DFT results

| formula | space group | case | functional | result | experiment |
|---|---|---|---|---|---|
| vacancy-ordered double perovskite SnCs2Br6 | - | - | DFT-PBEsol | theoretical density 4.547 g/cc; average distance from each atom to its closest neighbor 2.890 Å; lattice constant a 10.81 Å; average distance from the Cs site to its 12 nearest neighbors 3.822 Å | a = 10.79 Å (J1_1 (K2PtCl6 type), diffraction) |
| TiNaAs | P4/nmm, no. 129 | - | DFT-PBEsol | theoretical density 3.914 g/cc; average distance from each atom to its closest neighbor 2.743 Å; lattice constant a 4.138 Å; unit-cell parameter c 7.224 Å; average distance from the Ti site to its 4 nearest neighbors 2.574 Å | - |
| Pt3RhO8 | P2/m, no. 10 | - | DFT-PBE | theoretical density 10.31 g/cc; average distance from each atom to its closest neighbor 2.010 Å; lattice constant a 4.602 Å; unit-cell edge length b 3.160 Å; unit-cell parameter c 9.041 Å; cell angle beta (conventional cell) 90.11 deg | - |
| Ni3PtTi4Si4 | Pm, no. 6 | - | DFT-r2SCAN | theoretical density 6.960 g/cc; average distance from each atom to its closest neighbor 2.404 Å; lattice constant a 6.189 Å; unit-cell edge length b 3.677 Å; unit-cell parameter c 7.077 Å; cell angle beta (conventional cell) 90.38 deg | - |
| ZrHfSi2 | P21/c, no. 14 | - | DFT-PBEsol | theoretical density 7.969 g/cc; average distance from each atom to its closest neighbor 2.576 Å; lattice constant a 6.452 Å; unit-cell edge length b 6.883 Å; unit-cell parameter c 6.452 Å; cell angle beta (conventional cell) 108.6 deg | - |
| IrCu | P-3m1, no. 164 | - | DFT-PBEsol | theoretical density 16.27 g/cc; average distance from each atom to its closest neighbor 2.586 Å; lattice constant a 2.667 Å; unit-cell parameter c 16.95 Å; average distance from the Cu site to its 12 nearest neighbors 2.608 Å | - |
| Ni | - | - | DFT-PBE | theoretical density 8.942 g/cc; average distance from each atom to its closest neighbor 2.489 Å; lattice constant a 3.520 Å; average distance from the Ni site to its 12 nearest neighbors 2.489 Å | density = 8.9 g/cm³ (fcc, 298 K), a = 3.524 Å (fcc) |
| BiAsS4 | I41/a | - | DFT-PBEsol | theoretical density 5.099 g/cc; average distance from each atom to its closest neighbor 2.314 Å; lattice constant a 6.086 Å; unit-cell parameter c 14.49 Å; mean first-shell distance ⟨R⟩ for the S site 2.215 Å | - |
| TbYNi4 | F-43m | +2% biaxial strain in the (001) plane | DFT-PBEsol | theoretical density 8.996 g/cc; average distance from each atom to its closest neighbor 2.616 Å; minimum first-shell coordination distance d_min of Tb 2.877 Å; d_max from Tb to its first coordination shell 3.071 Å; lattice strain perpendicular to the (001) planes -2.267 % | - |
| ScB5P6 | Amm2, no. 38 | - | PBE+D3(BJ) | theoretical density 2.538 g/cc; average distance from each atom to its closest neighbor 1.900 Å; lattice constant a 6.251 Å; unit-cell edge length b 3.246 Å; unit-cell parameter c 18.37 Å; average distance from the Sc site to its 3 nearest neighbors 2.326 Å | - |
| Mg4PbS5 | I4/mmm, no. 139 | - | DFT-PBEsol | theoretical density 3.965 g/cc; average distance from each atom to its closest neighbor 2.565 Å; lattice constant a 3.836 Å; unit-cell parameter c 26.45 Å; average distance from the Mg site to its 6 nearest neighbors 2.673 Å | - |
| AlPO4 | I-4, no. 82 | - | DFT-PBEsol | theoretical density 2.138 g/cc; average distance from each atom to its closest neighbor 1.568 Å; lattice constant a 5.054 Å; unit-cell parameter c 7.418 Å; minimum pair distance r_min around Al sites 1.743 Å | AlPO4 (trigonal, P3121): density = 2.56 g/cm³ (single crystal, 298 K) |